{"compound": "monoclinic HfO2", "system": "tantalum–yttrium complex (Ta_{Hf}–Y_{Hf}), charge +1, spin 1/2, about C1 symmetry, nucleus: Ta with 7 O at 1.90 to 2.20 Å, part of the defect, 3.71 Å from the atom with the most spin", "method": "PBEsol on HSE06 geometries", "net spin on the atom (in its Voronoi cell) [electrons]": -0.002}